Calculated properties

crystal & symmetry & case & experiment & method & remark & electron affinity [eV] \\
\hline
Sb4S3Se3 & #26 & two-dimensional structure, N = 2 layers & - & PBE+D3(BJ) & doubtful & 4.37 \\
CdHgSTe & P3m1 & (11-20) surface, 8.9 Å film & - & DFT-PBE & - & 4.47 \\
zinc-blende AlAs & F-43m & (110) surface, 10.1 Å film & AlAs (zincblende, F-43m): electron affinity 3.5 eV (298 K) & DFT-PBE & - & 4.50 \\
InGaSe2 & - & two-dimensional structure & - & DFT-PBEsol & doubtful & 4.21 \\
chalcopyrite AgGaS2 & #122 & (110) slab, film thickness 18.0 Å & - & DFT-PBEsol & - & 4.51 \\
W2MoTe2SSe3 & - & sheet & - & DFT-PBE & doubtful & 3.55 \\
ScBiSb2Te6 & - & sheet & - & DFT-HSE06 & doubtful & 4.46 \\
CsKBr2 & #166 & (11-20) slab, film thickness 5.0 Å & - & DFT-PBE & - & 1.58 \\
Li2ClF & #123 & (110) slab, film thickness 9.5 Å & - & PBEsol+D3(BJ) & doubtful: the cells may differ in a second way, such as a distortion that only some of them made, so their differences needn't come from the stated change & 0.44 \\
w-BN & #186 & (10-10) slab, film thickness 8.9 Å & BN (cubic, F-43m): electron affinity -0.3 eV & DFT-PBE & - & 2.59 \\
In2SeS & #164 & two-dimensional structure, N = 3 layers & - & PBE+D3 & doubtful & 4.84 \\
InGaAlN3 & Cm & (010) surface, 14.7 Å film & - & HSE06@PBE & - & 3.69 \\